First-principles data

compound; system; method; remark; initial-state energy vs. neutral dangling bond plus gaseous H2 plus a hole at E_V of 4H-SiC [eV]; final-state energy vs. isolated neutral dangling bond + H2(g) + hole at the VBM of 4H-SiC [eV]
C dangling bond back-bonded to three Si atoms near the Al2O3/4H-SiC(0001) interface; 0.9 Å into the 4H-SiC from interface 2, the C face, (000-1), of 4H-SiC against Al2O3, total charge +1, reaction: among the atoms of C-H + H on an anion, a step that breaks C-H, C-Al, O-Al and O-H and forms C-H, C-H, O-Al, Al-O, O-Al, Al-H and Al-O; HSE06 hybrid DFT; "one path at one site in one model; not checked against measurements"; -3.60; -2.66